DFT results

Crystal, Theory, Interface energy [J/m²]
"NiSi/Si(100) Schottky junction, with Se segregation", r²SCAN, 1.30